Task: estimate the PET-OMat-S (machine-learned potential) result for hexagonal Ti5Nb (#191).
Answer: formation energy 0.04 eV per atom

Q: What does PBEsol give for cubic MgInGa4S8 (#216)?
A: The volume is 19.8 Å³ per atom.